First-principles data

(110) Ga$_{2}$Zn$_{4}$Y surface (Cmmm), 3.9-Å-thick slab by PBEsol → near-Fermi-level density of states (DOS, window half-width ≈ 0.2 eV) 0.607 states/eV per atom
Cs2MnF5 (P4/mmm), Cd substituting for Mn, 1 in 4 by r2SCAN (remark: not the ground state) → net spin magnetisation per cell 11 μ_B, maximum atom-resolved spin moment 3.296 μ_B